Calculated properties

Crystal, Symmetry, Method, Plasmonic quality −ε1/ε2 at 633 nm, Reflectance at 633 nm [%], Transmittance of daylight through a film 10 nm thick [%], Contrast of the reflectance between polarisations at 633 nm [points], Mean ε2 of the transitions between bands from 800 to 2500 nm, Mean absorption of a small sphere in water from 700 to 1350 nm [μm² per μm³]
calcium copper antimonide (CaCuSb), P63/mmc, r2SCAN+rVV10, 0.00, 54, 16, 7, 0.3, 0.3
Heusler Ru2NbAl, -, DFT (r2SCAN), 0.00, 53, 13, 0, 11.2, 1.4